First-principles data

Compound; Symmetry; Method; Bulk modulus [GPa]
BiIn2O8Sb; Immm; PBEsol; 159